DFT results

missing O atom with S added, near the boundary of amorphous HfO$_2$ on amorphous SiO$_2$, distance from interface 1 into the amorphous HfO$_2$: 0.3 Å by HISS (remark: one site in one model; a metastable level in HSE06; the glass itself may hold the carrier; includes a wider rearrangement of the stack; an unsure charge correction; the same calculation in HSE06 missed its lab check) => (+4/+3) charge transition level above the a-HfO$_2$ VBM 0.83 eV
missing O atom with H added, near the boundary of amorphous HfO$_2$ on amorphous Al$_2$O$_3$, distance from interface 1 into the amorphous HfO$_2$: 0.9 Å by r2SCAN (remark: one site in one model; a metastable level in HSE06; the glass itself may hold the carrier; includes a wider rearrangement of the stack; the same calculation in HSE06 missed its lab check) => (+1/0) charge transition level above the a-HfO$_2$ VBM 4.05 eV